DFT results

1. HF with trifluoroacetic acid, 290 °C, 10000 Pa: B3LYP-D3(BJ) (remark: the pressure is the additive's, beside 1,000 Pa of HF) energy of the helper-assisted saddle point on oxide 0.26 eV
2. HF + O=C(O)C(F)F (270 °C, 15000 Pa): B3LYP-D3(BJ) (remark: the pressure is the additive's, beside 1,000 Pa of HF) energy of the helper-assisted saddle point on oxide 0.24 eV
3. HF with O=C(O)C(F)Cl, 260 °C, 10000 Pa: B3LYP-D3(BJ) (remark: the pressure is the additive's, beside 1,000 Pa of HF) energy of the helper-assisted saddle point on oxide 0.21 eV